Simulation summary

crystal, space group, case, theory, minimum interatomic distance r_min for Mg-Mg pairs [Å], closest Mg···Rh contact [Å], minimum interatomic distance r_min for Rh-Rh pairs [Å]
Rh, Fm3̄m, "random substitution of rhodium by magnesium, 5.8 defects per 100 lattice sites", PBEsol, 2.76, 2.63, 2.61